Computed values

chalcopyrite CdGeAs₂ by DFT-HSE06 → theoretical smallest direct gap 0.518 eV [observed: band gap = 0.53 eV]
BiAs₇S₁₂ in Pm, No. 6, (010) biaxial strain, ε = +1.6% by mTASK → theoretical Eg 1.57 eV
GaY₂N₃ in Amm2, No. 38 by PET-MAD-S 1.6 (machine-learned potential) (remark: without LO-TO splitting) → maximum zone-center phonon frequency (no LO-TO splitting) 704 1/cm
TaNbWMo in P4₂22, No. 93 by DFT-PBEsol → K0 247 GPa